Crystal & Symmetry & Case & Method & Result \\
\hline
Co$_3$NiCu$_2$ & P-6m2 & (11-20) face, film thickness 3.7 Å & HISS & magnetic moment 1.21 μB per atom \\
Sc$_2$Cu$_2$In & P4/mbm & - & LDA & theoretical bandgap energy 0.00 eV \\
rock-salt InP & Fm-3m & Fe substituting for In, 12.5% Fe & r2SCAN & length of lattice vector a 5.440 angstrom; average distance from the dopant site to its 6 nearest neighbors 2.568 angstrom; ΔV$_{atom}$/V$_{atom}$ -2.901 % \\
Pd$_3$Au$_2$Al & Cmmm & - & optB88-vdW & DOS within ~0.4 eV of E$_F$ 0.294 states/eV per atom \\
Cd$_2$OSe & I-42d & - & SCAN+rVV10 & E$_f$ -0.89 eV per atom \\
Ca$_2$MgS$_3$ & Immm & - & SevenNet-0 (machine-learned potential) & average volume per atom 21.6 A^3/atom \\
PdPt$_3$Ge$_2$ & Pmc2$_1$ & - & r2SCAN & E$_f$ -0.43 eV per atom \\
Ir$_3$Co$_4$Pt & P4mm & (110) face, film thickness 9.3 Å & PET-OMat-S (machine-learned potential) & specific surface energy 2.45 J/m2 \\
TiCuAl$_2$ & R-3m & (11-20) face, film thickness 7.1 Å & r2SCAN+D3(BJ) & work function 3.96 eV \\
Ti$_7$Rh & Immm & (010) face, film thickness 11.2 Å & PBEsol & specific surface energy 2.03 J/m2 \\
RbAgF$_2$ & R-3m & (10-10) face, film thickness 5.9 Å & PBEsol & electron affinity χ 3.42 eV \\
La$_2$PtSi & P2$_1$/m & - & vdW-DF3-opt1 & DOS within ~0.4 eV of E$_F$ 0.854 states/eV per atom \\